We ran RPBE on substitutional Cl on the Co site at the coincidence-site interface of Si-terminated CoSi₂(111) and elemental Ti(0001) (Γ = 1/0.86 atoms/nm², 7:12 interface supercell, twisted by 10.9°, Ti lattice strained -2.2% and -2.2%) (remark: not checked against measurements; an idealized interface, with no sites tried inside the Ti; the partner has distorted; a lower, rearranged form isn't counted; may depend strongly on the coverage; the interface was relaxed in a higher electronic state) and found that its segregation energy from a substitutional site in bulk CoSi2 (negative if bound) (most stable site) is -0.50 eV.

When Ru-for-Si substitution at the Si-terminated CoSi₂(111)/Ta-terminated TaN(0001) (WC-type) CSL interface (substituting for Si 2.4 Å from the interface plane, one solute atom per 0.86 nm², matched at 7:12 surface cells, rotated by 10.9°, TaN strained by -2.2% and -2.2%) is calculated with r2SCAN meta-GGA (remark: not checked against measurements; an idealized interface, with no sites tried inside the TaN; may depend strongly on the coverage), the segregation energy from a substitutional site in bulk CoSi2 (negative if bound) is 0.50 eV.

When Mo substituting for Si at the Σ5 (310)[001] symmetric tilt grain boundary in fluorite CoSi2 (one solute atom per 0.89 nm²) is calculated with DFT (PBEsol) (remark: not checked against measurements; the solute relaxes over 1 Å off that site), the segregation energy from a substitutional site in bulk CoSi2 (negative if bound) (most stable site) is -0.82 eV.

When S substituting for Co at the coincidence interface of Si-terminated CoSi2(111) with bcc Ta(110) (one solute atom per 1.22 nm², matched at 5:8 surface cells, rotated by 24.7°, Ta strained by 0.5% and -1.5%) is calculated with RPBE (remark: not checked against measurements; an idealized interface, with no sites tried inside the Ta; the solute relaxes over 1 Å off that site), the segregation energy from a substitutional site in bulk CoSi2 (negative if bound) (most stable site) is -0.34 eV.